Simulation summary

When MnFeNi2 (space group Pmm2) is calculated with MACE-MPA-0 (machine-learned potential), the lowest optical phonon at the zone centre (negative if imaginary) is 104.9 cm⁻¹. When anatase-type ZrO2 (uniaxial strain ∥ [001]: +1%, transverse dimensions constant) is calculated with DFT (PBEsol), the lowest optical phonon at the zone centre (negative if imaginary) is 127.6 cm⁻¹, the mean electronic relative permittivity is 4.476, the long-wavelength refractive index (mean over directions) is 2.116 and the birefringence (extraordinary less ordinary index) is -0.048. Measurements on unstrained ZrO2 (baddeleyite, P21/c) find a size of the birefringence of 0.07 (single crystal, at 589 nm). Measurements on unstrained ZrO2 (phase not stated) find an electronic permittivity of 4.8 (from refractive index squared) and a refractive index of 2.2 (at 633 nm). When hexagonal close-packed K is calculated with DFT (PBE), the lowest optical phonon at the zone centre (negative if imaginary) is 29.42 cm⁻¹. We ran DFT (PBE) on ZrCoAs (space group F-43m) and found that its lowest optical phonon at the zone centre (negative if imaginary) is 213.2 cm⁻¹. When Li2GeO3 (space group Cmc21) (+1% biaxial strain in the (010) plane) is calculated with r2SCAN meta-GGA, the lowest optical phonon at the zone centre (negative if imaginary) is 154.8 cm⁻¹. We ran PET-OMat-S (machine-learned potential) on MgCdS2 (space group R3m) (biaxially strained by -1% in the (0001) plane) and found that its lowest optical phonon at the zone centre (negative if imaginary) is 58.91 cm⁻¹. When Ag2CaNI (space group P4/mmm) is calculated with DFT (PBE), the lowest optical phonon at the zone centre (negative if imaginary) is 51.21 cm⁻¹. When Hg6S3SeTe2 (space group P3m1) is calculated with Stillinger-Weber (force field), the lowest optical phonon at the zone centre (negative if imaginary) is 21.08 cm⁻¹.